cubic scandium oxide, Sn at an interstitial site, in the lowest form on its migration path by GGA-PBEsol (remark: a rival form or path lies close; not checked against measurements) → algebraically smallest eigenvalue of P_ij, the elastic dipole tensor, in the +4 charge state with E_F at the valence-band edge (positive if the crystal expands) 16.4 eV, intermediate principal component of the defect elastic dipole in charge state +4, Fermi energy at the valence-band maximum, positive for a defect that expands the host 17.8 eV, largest elastic dipole eigenvalue at charge +4, Fermi energy at the valence-band maximum (positive if the lattice expands) 21.5 eV
cassiterite (tin dioxide), pair made of F on the O site and Zn on the Sn site, charge 0, spin 1/2, about Cs symmetry, nucleus: Zn with 4 O at 1.97 to 2.08 Å, part of the defect, 2.3 Å from the atom with the most spin by r2SCAN on HSE06 geometries → quadrupole coupling constant of ⁶⁷Zn 21.8 MHz, ∫(ρ↑ − ρ↓) dV over the atom's Voronoi cell -0.004 electrons
CH3CH2I(ads) → CH2CH2I(ads) + H(ads) on Mo(110) at a PhEt precoverage of 1.7 nm⁻², 1.75 nm² cell, PhEt: ethylbenzene by optB88-vdW//rev-vdW-DF2 (remark: the same calculation in rev-vdW-DF2 missed its lab check on clean surfaces' barriers; the layer rearranges into a higher form than its reference, and a lower one may exist; the search may have missed a lower arrangement of the layer; the clean surface's value is doubtful; the saddle is mainly another motion than the bond's breaking; a reactant or product has no intact minimum; the clean surface's cell may differ in width; further bonds break past the saddle) → change in apparent activation energy relative to the clean surface, both measured from the gas phase 0.27 eV
MoH2Cp2 adsorbed on Si-terminated tetragonal MoSi2(112) precovered with 4.8 I per nm², 1.65 nm² cell by rev-vdW-DF2 (remark: the surface itself rearranges; the layer rearranges into a higher form than its reference, and a lower one may exist) → Bader charge on the adsorbate (net) 0.51 e, work function change upon adsorption, ΔΦ -1.41 eV, highest harmonic vibrational frequency of the adsorbate 3153 cm⁻¹